DFT results

formula  space group  case  functional  result
Ag4AlGa3S8  C2  -  r2SCAN meta-GGA  hole mass (harmonic mean over directions) 0.626 m_e
MgSnCSe  Amm2  -  r2SCAN meta-GGA  energy relative to the I212121 order 31.31 meV/atom
VCrO2  R-3m  up-up-down magnetic order  vdW-DF2  largest spin moment on one atom 2.826 μB; energy relative to the parallel start -174.4 meV per Cr atom
CaAgZnSi2  F222  F222 site ordering  DFT (PBEsol)  density of states within about 0.4 eV of the Fermi level 0.209 states/eV per atom; energy relative to the I-4m2 order -1.106 meV/atom